Simulation summary

## Ga$_2$CaGeTe (space group P6$_3$mc)
PET-MAD-S 1.6 (machine-learned potential) results
remark: without LO-TO splitting
top optical phonon: 240 cm⁻¹

## CoFeRuSi (space group F$\bar{4}$3m)
DFT-LDA results
remark: without LO-TO splitting
top optical phonon: 322 cm⁻¹

## In$_4$AgNi (space group I422)
MACE-MPA-0 (machine-learned potential) results
remark: without LO-TO splitting
top optical phonon: 166 cm⁻¹

## RbCsO$_2$ (space group Imm2)
DFT (PBEsol) results
remark: without LO-TO splitting
top optical phonon: 838 cm⁻¹

## SnPbSSe (space group R3m)
DFT (PBEsol) results
remark: without LO-TO splitting
top optical phonon: 185 cm⁻¹

## AlGa$_2$AsSb$_2$ (space group Imm2)
PET-MAD-S 1.6+D3(BJ) (machine-learned potential) results
remark: without LO-TO splitting
top optical phonon: 350 cm⁻¹

## CdZn4S4Se (space group R3m)
PET-MAD-S 1.6 (machine-learned potential) results
remark: without LO-TO splitting
top optical phonon: 341 cm⁻¹

## NiAgBaP$_2$ (space group I$\bar{4}$m2)
MACE-MPA-0 (machine-learned potential) results
remark: doubtful: it relaxed to a cell whose proportions differ from the given one's by over 8%; without LO-TO splitting
top optical phonon: 294 cm⁻¹

## AgLi$_4$Cl$_5$ (space group I4/mmm)
PET-MAD-S 1.6 (machine-learned potential) results
remark: without LO-TO splitting
top optical phonon: 354 cm⁻¹

## InSbSe$_3$ (space group R3m)
PET-MAD-S 1.6+D3(BJ) (machine-learned potential) results
remark: without LO-TO splitting
top optical phonon: 214 cm⁻¹

## Zn$_4$CdSTe$_4$ (space group Imm2)
Stillinger-Weber (force field) results
remark: without LO-TO splitting
top optical phonon: 416 cm⁻¹

## HfZrAs4 (space group Pmn21)
MACE-MPA-0 (machine-learned potential) results
remark: without LO-TO splitting
top optical phonon: 218 cm⁻¹

## NiRuSi$_2$ (space group P2$_1$)
SevenNet-l3i5 (machine-learned potential) results
remark: without LO-TO splitting
top optical phonon: 395 cm⁻¹

## BiAuTe$_4$ (space group P2/m)
DFT (PBEsol) results
remark: without LO-TO splitting
top optical phonon: 162 cm⁻¹

## Ga$_3$SbS$_4$ (space group I4/mmm)
SevenNet-0 (machine-learned potential) results
remark: without LO-TO splitting
top optical phonon: 160 cm⁻¹

## Zn$_3$Cd$_2$S$_4$Te (space group R3m)
Stillinger-Weber (force field) results
remark: without LO-TO splitting
top optical phonon: 444 cm⁻¹

## Si3GeSn2 (space group Imm2)
PET-MAD-S 1.6 (machine-learned potential) results
remark: without LO-TO splitting
top optical phonon: 438 cm⁻¹

## In$_3$P$_2$As (space group I4/mmm)
DFT (PBEsol) results
remark: without LO-TO splitting
top optical phonon: 244 cm⁻¹

## Ni$_3$CoFe$_3$ (space group Imm2)
MEAM (force field) results
remark: without LO-TO splitting
top optical phonon: 300 cm⁻¹

## AgInCl4 (space group C2/m, no. 12)
PET-OMat-S+D3(BJ) (machine-learned potential) results
remark: without LO-TO splitting
top optical phonon: 280 cm⁻¹

## NbRuSr$_2$O$_6$ (space group I4/m)
MACE-MPA-0 (machine-learned potential) results
remark: without LO-TO splitting
top optical phonon: 682 cm⁻¹

## GaInSSe (space group R3m)
SevenNet-0+D3(BJ) (machine-learned potential) results
remark: without LO-TO splitting
top optical phonon: 275 cm⁻¹

## Pt2GeSi (space group P21/m)
MACE-MPA-0 (machine-learned potential) results
remark: without LO-TO splitting
top optical phonon: 352 cm⁻¹

## TaZrN$_2$ (space group C2/m)
DFT (PBEsol) results
remark: without LO-TO splitting
top optical phonon: 655 cm⁻¹